| Crystal | Space group | System | Theory | Remark | Result |
|---|---|---|---|---|---|
| monoclinic WO3 | P21/c | Sc substituting for W (site 1 of 2), 1 in 8 | vdW-DF2 | doubtful | total magnetic moment per cell 3.003 μ_B |
| chalcopyrite ZnSnAs$_{2}$ | - | Co substituting for Zn (CoZn), site fraction 1/10 | LDA | doubtful | total magnetic moment per cell 0.065 μ_B; largest local magnetic moment (spin contribution) 0.094 μ_B |
| tetragonal Mn$_{3}$N$_{2}$ | P4/mmm | O substituting for N (ON), site fraction 1/16 | HSE06 | - | total magnetic moment per cell 0.521 μ_B; largest local magnetic moment (spin contribution) 3.940 μ_B |
| orthorhombic ordered Ba$_{0.25}$Sr$_{0.75}$S | Cmmm | P substituting for S (PS) (next to 1 Ba and 5 Sr), site fraction 1/16 | AM05 | - | total magnetic moment per cell 1 μ_B; largest local magnetic moment (spin contribution) 0.712 μ_B |
| monoclinic RbKFe$_{2}$Se$_{4}$ | C2 | P substituting for Se (PSe) (5-fold site), site fraction 1/16 | B1WC | - | total magnetic moment per cell 1 μ_B; largest local magnetic moment (spin contribution) 3.455 μ_B |
| 6H-perovskite Ba$_{3}$LaRu$_{2}$O$_{9}$ | - | neutral Ru vacancy (VRu), 30 atoms/cell | r2SCAN | - | total magnetic moment per cell 4 μ_B; largest local magnetic moment (spin contribution) 1.137 μ_B |
| trigonal W$_{2}$MoVTe$_{8}$ | P3m1 | Bi substituting for Te (Bi$_{\mathrm{Te}}$) (site 3 of 8), site fraction 1/24 | r2SCAN | - | total magnetic moment per cell 4 μ_B; largest local magnetic moment (spin contribution) 1.554 μ_B |
| Cd4HgS3Se2 | Cm | Cu substituting for Cd (next to 4 Se), 1 in 12 | HSE06 | doubtful | total magnetic moment per cell 0.000 μ_B; largest local magnetic moment (spin contribution) 0.000 μ_B |
| trigonal Sc$_{3}$In$_{2}$Al$_{3}$N$_{8}$ | P3m1 | neutral In vacancy (VIn) (site 2 of 2), 48 atoms/cell | r2SCAN+rVV10 | - | total magnetic moment per cell 3 μ_B; largest local magnetic moment (spin contribution) 0.735 μ_B |
| h-YInO$_{3}$ | - | Ni substituting for In (NiIn), site fraction 1/6 | PBEsol+SOC | doubtful: the moment doesn't fit the electron count, so bands are partly filled on this k-mesh | total magnetic moment per cell 1.126 μ_B; largest local magnetic moment (spin contribution) 0.855 μ_B; maximum on-site orbital magnetic moment (absolute value) 0.085 μ_B |
| In2GaN3 | C2221 | neutral Ga vacancy, 24-atom cell | BLYP | - | total magnetic moment per cell 2.957 μ_B; largest local magnetic moment (spin contribution) 0.509 μ_B |
| rhombohedral C | R-3m | substitutional P atom (PC) (site 1 of 2), site fraction 1/64 | rVV10 | doubtful: the moment doesn't fit the electron count, so bands are partly filled on this k-mesh | total magnetic moment per cell 0.605 μ_B; largest local magnetic moment (spin contribution) 0.043 μ_B |
| Sc3GaAl2N6 | Pm | neutral Sc vacancy (site 1 of 3), 24-atom cell | LDA | doubtful: the moment doesn't fit the electron count, so bands are partly filled on this k-mesh | total magnetic moment per cell 1.396 μ_B; largest local magnetic moment (spin contribution) 0.375 μ_B |
| CdHgTe2 | P3m1 | Bi substituting for Te (site 4 of 6), 1 in 24 | BLYP | doubtful: the moment doesn't fit the electron count, so bands are partly filled on this k-mesh | total magnetic moment per cell 0.669 μ_B; largest local magnetic moment (spin contribution) 0.201 μ_B |
| trigonal InSiTe$_{3}$ | P-31m | Rh substituting for Te (RhTe), site fraction 1/18 | r2SCAN+rVV10 | - | total magnetic moment per cell 1 μ_B; largest local magnetic moment (spin contribution) 0.532 μ_B |
| ordered Sb$_{2}$S$_{0.5}$Te$_{2.5}$ | - | As substituting for Te (AsTe) (site 3 of 3) in a sheet, site fraction 1/10 | LDA | doubtful | total magnetic moment per cell 0.000 μ_B; largest local magnetic moment (spin contribution) 0.000 μ_B |
| trigonal InSnVBr$_{6}$ | P312 | Hg substituting for In (Hg$_{\mathrm{In}}$), site fraction 1/6 | PBEsol | - | total magnetic moment per cell 11 μ_B; largest local magnetic moment (spin contribution) 1.901 μ_B |
| Cu3Au-type Pd$_{3}$Sn | - | Mn substituting for Pd (MnPd), site fraction 1/24 | r2SCAN | doubtful: the moment doesn't fit the electron count, so bands are partly filled on this k-mesh | total magnetic moment per cell 4.111 μ_B; largest local magnetic moment (spin contribution) 4.244 μ_B |
| PdPbF6 | R-3m | neutral H interstitial, 32-atom cell | PBEsol | - | total magnetic moment per cell 1 μ_B; largest local magnetic moment (spin contribution) 0.573 μ_B |
| high-temperature Ru$_{2}$Ge$_{3}$ | - | Mo substituting for Ge (MoGe) (5-fold site), 8.33% Mo doping | TPSS | - | total magnetic moment per cell 1.927 μ_B; largest local magnetic moment (spin contribution) 0.991 μ_B |
| rhombohedral Mg$_{2}$Zn$_{5}$S$_{7}$ | R3m | neutral Zn vacancy (VZn) (site 1 of 5), 42 atoms/cell | PBEsol+D3 | doubtful: the moment doesn't fit the electron count, so bands are partly filled on this k-mesh | total magnetic moment per cell 1.758 μ_B; largest local magnetic moment (spin contribution) 0.413 μ_B |
| monoclinic HfS$_{3}$ | P2$_{1}$/m | Y substituting for Hf (YHf), site fraction 1/8 | LDA | doubtful | total magnetic moment per cell 0.297 μ_B; largest local magnetic moment (spin contribution) 0.016 μ_B |
| tetragonal Ba$_{3}$CrO$_{5}$ | I4/mcm | neutral O vacancy (VO) (next to 6 Ba), 36 atoms/cell | r2SCAN+rVV10 | - | total magnetic moment per cell 10 μ_B; largest local magnetic moment (spin contribution) 1.744 μ_B |
| ZnGeO3 | Pnma | B substituting for Ge, 1 in 8 | PBEsol | - | total magnetic moment per cell 1 μ_B; largest local magnetic moment (spin contribution) 0.385 μ_B |